{"formula": "rhombohedral Sc₃CeRb₄Te₈", "sg": "R-3m", "xc": "r2SCAN+rVV10", "E_above_hull [meV per atom]": 18, "cohesive energy per atom [eV atom⁻¹]": 4.03, "crystallographic density Dx [g/cc]": 4.83}
{"formula": "monoclinic NH₂TeF₅", "sg": "P2₁", "xc": "r2SCAN+rVV10", "m*_DOS (electrons) [m_0]": 0.89, "effective density of states for electrons at T = 300 K [cm^-3]": 2.1e+19, "E_CB2 − E_CB1 [eV]": 0.70, "hole effective mass mh* [m_0]": 6.7, "valence-band density-of-states effective mass [m_0]": 5.7, "Nv at 300 K [cm^-3]": 3.5e+20}